{"formula": "In2Ga5P6Sb", "sg": "R3m", "case": "+1.5% biaxial strain in the (0001) plane", "xc": "HSE06", "calculated band gap [eV]": 0.7}
{"formula": "ordered Ga0.25Al0.75P", "sg": "Pmm2", "xc": "QSGW", "calculated band gap [eV]": 2.4}